Simulation summary

Within rev-vdW-DF2, the surface reaction BN_ad → B_ad + N_ad on the Al termination of γ-TiAl(110) (remark: this method missed its lab check) is found to have a forward barrier Ea,fwd, referenced to the adsorbed reactant of 0.83 eV.
Within optB88-vdW//rev-vdW-DF2, the reaction (Cp)* → cyclo[CCHCHCHCH]* + H* on Ir(111) (remark: the same calculation in rev-vdW-DF2 missed its lab check) is found to have a forward barrier Ea,fwd, referenced to the adsorbed reactant of 1.21 eV.
the reaction RuH(PF3)2* → Ru(PF3)2* + H* on Ru/Si-terminated CsCl-type RuSi(110) was studied in rev-vdW-DF2 (remark: this method missed its lab check), where its forward barrier Ea,fwd, referenced to the adsorbed reactant equals 0.59 eV.
Within rev-vdW-DF2, the reaction CH3N(CH)CH3* → CH3N(C)CH3* + H* on Ru(0001) (remark: this method missed its lab check) is found to have a forward barrier Ea,fwd, referenced to the adsorbed reactant of 0.06 eV.
Within RPBE//rev-vdW-DF2, Ti(NH)Br3(ad) → Ti(HBr)NBr2(ad) on TiN(100) (N/Ti-terminated) (remark: the top lies below the separated reactants or products) is found to have a forward barrier Ea,fwd, referenced to the adsorbed reactant of 2.16 eV.
SiH3I* -> SiH3* + I* on IrSi(011) with Si termination, in the b < a < c setting was studied in rev-vdW-DF2 (remark: this method missed its lab check; the saddle has no imaginary mode on a rigid slab; it probably has a faster way to split; the saddle is mainly another motion than the bond's breaking), where its forward barrier Ea,fwd, referenced to the adsorbed reactant equals 0.04 eV and its ETS − E(gas-phase reactant) equals -0.54 eV.
Within rev-vdW-DF2, MoHF4(ads) → MoF4(ads) + H(ads) on the Mo(110) surface (remark: this method missed its lab check) is found to have a forward barrier Ea,fwd, referenced to the adsorbed reactant of 0.03 eV.
Within rev-vdW-DF2, the reaction COOH* → COH* + O* on Rh(111) (remark: this method missed its lab check) is found to have a forward barrier Ea,fwd, referenced to the adsorbed reactant of 1.54 eV.